compound & symmetry & case & theory & result \\
\hline
BaS$_2$ (barium sulfide) & Immm & +1.2% biaxial strain in the (010) plane & r2SCAN & elastic strain energy 1.520 meV per atom; mean in-plane stress (negative in compression) 0.722 GPa \\
Cu & Fm-3m & +5.4% shear strain between [001] and [110] & GFN1-xTB (tight binding) & elastic strain energy 4.051 meV per atom; shear stress σ$_s$ 1.606 GPa \\
Rh2O3(II)-type In$_2$O$_3$ & - & +0.75% uniaxial strain along [010] & CHGNet 0.3.0 (machine-learned potential) & elastic strain energy 0.307 meV per atom; applied uniaxial stress (σ > 0 for tension) 1.037 GPa \\
CuAu-ordered InGaP2 & P-4m2 & +0.5% uniaxial strain along [001] & PBEsol & elastic strain energy 0.127 meV per atom; applied uniaxial stress (σ > 0 for tension) 0.377 GPa \\
Al5C3N & P63mc & +1.5% biaxial strain in the (10-10) plane & PBEsol & elastic strain energy 5.634 meV per atom; mean in-plane stress (negative in compression) 5.206 GPa \\
La4Pd2Zn2BC & I4/mmm & +2.4% uniaxial strain along [100], other dimensions held & PET-MAD-S 1.6 (machine-learned potential) & elastic strain energy 3.798 meV per atom; applied uniaxial stress (σ > 0 for tension) 2.167 GPa \\
BaPbI (barium lead iodide) & R$\bar{3}$m & +3% uniaxial strain along [11-20] & rev-vdW-DF2 & elastic strain energy 2.481 meV per atom; applied uniaxial stress (σ > 0 for tension) 0.581 GPa \\
MgLa$_2$SiO$_6$ & I4/m & +1.2% biaxial strain in the (001) plane & mBEEF & elastic strain energy 2.837 meV per atom; mean in-plane stress (negative in compression) 3.716 GPa \\
MgZn$_2$SSe$_2$ & I$\bar{4}$m2 & +1% biaxial strain in the (100) plane & r2SCAN & elastic strain energy 1.566 meV per atom; mean in-plane stress (negative in compression) 1.162 GPa \\
LaY$_2$LuO$_6$ (lanthanum yttrium lutetium oxide) & P3m1 & -1.5% biaxial strain in the (0001) plane & r2SCAN & elastic strain energy 5.540 meV per atom; mean in-plane stress (negative in compression) -4.293 GPa \\
InS (indium sulfide) & Pnnm & -1% biaxial strain in the (100) plane & PET-OMat-S (machine-learned potential) & elastic strain energy 0.746 meV per atom; mean in-plane stress (negative in compression) -0.467 GPa \\
SrCaAl2Si2O8F2 & C2 & -2.25% biaxial strain in the (010) plane & PET-OMAD-S (machine-learned potential) & elastic strain energy 9.375 meV per atom; mean in-plane stress (negative in compression) -6.227 GPa \\